With MACE-MPA-0 (machine-learned potential), we obtain for trigonal SnGaSrH [P3m1] a lowest optical phonon at the zone centre (negative if imaginary) of 99.72 cm⁻¹.